Simulation summary

Q: What does transition-state theory on optB88-vdW//r2SCAN+rVV10 (no better than guessing on published processes) give for the initial uptake of bis(ethylcyclopentadienyl)ruthenium after the inhibitor butanal (100 Pa; a layer with a one-molecule gap in each cell wherever it stays) on bare Ru(0001) versus amorphous Al2O3 with 7.2 OH per nm² (precursor at 10 Pa) (remark: r2SCAN+rVV10 missed its lab check on sticking probabilities; first steps on ideal surfaces, not a film's selectivity; one patch of a glass that a learned potential made; the slab has a lower form; this approach missed its lab check on selectivity; uptake on Al2O3 is rough; uptake on Ru(0001) may be too high)?
A: The log10 of the uptake rate on Ru(0001) over that on Al2O3 (250 °C) is 12.2 and the log10 of the uptake rate on Ru(0001) over that on Al2O3 (350 °C) is 10.9.